Calculated properties

Crystal, Space group, Theory, Wave-like tunneling fraction of the lattice thermal conductivity at 300 K from the Boltzmann transport equation with r2SCAN+U [%], Average phonon linewidth-to-frequency ratio at 300 K from the Boltzmann transport equation with r2SCAN+U [%]
FeTiSbO6, P42nm, Boltzmann equation in r2SCAN+U, 4.19, 1.66